Compound; Case; Functional; Remark; Ground-state spin multiplicity (2S + 1)
gaseous CoH(iPr-amd)⁺; cation of: (N,N'-diisopropylacetamidinato)hydridocobalt; ωB97M-V//ωB97X-D3(BJ); a ground state's spin is unsure; 5
gaseous VCl3(NEt2)⁺; cation of: trichloro(diethylamido)vanadium; ωB97M-V//ωB97X-D3(BJ); the ion is at best metastable; 1